Simulation summary

- Ba2CaB6O12 in #148: r2SCAN distance between the nearest boron and oxygen atoms 1.32 Å, distance between the nearest calcium and oxygen atoms 2.35 Å, distance between the nearest barium and oxygen atoms 2.79 Å
- NiRu4Ir4 in #139: r2SCAN shortest Ru–Ru bond length 2.59 Å, shortest Ir–Ir bond length 2.66 Å, distance between the nearest nickel and iridium atoms 2.68 Å
- Pd2PtGa in P4/mbm: r2SCAN distance between the nearest palladium and gallium atoms 2.52 Å, distance between the nearest platinum and gallium atoms 2.70 Å
- Mg5Pt in #63: r2SCAN distance between the nearest magnesium and platinum atoms 2.68 Å, shortest Mg–Mg bond length 2.95 Å
- C23H19N3S2 in #5: r2SCAN+rVV10 distance between the nearest carbon and hydrogen atoms 1.08 Å, distance between the nearest carbon and nitrogen atoms 1.27 Å, shortest C–C bond length 1.39 Å, distance between the nearest carbon and sulfur atoms 1.77 Å
- Ca2Ni5C3 in #127: r2SCAN shortest C–C bond length 1.34 Å, distance between the nearest nickel and carbon atoms 1.84 Å, distance between the nearest calcium and carbon atoms 2.72 Å
- TiMo5Al2 in #115: r2SCAN distance between the nearest titanium and molybdenum atoms 2.47 Å, shortest Mo–Mo bond length 2.49 Å, distance between the nearest molybdenum and aluminum atoms 2.76 Å
- Tl2TbDyS4 in #10: r2SCAN+rVV10 distance between the nearest dysprosium and sulfur atoms 2.74 Å, distance between the nearest terbium and sulfur atoms 2.75 Å, distance between the nearest thallium and sulfur atoms 3.21 Å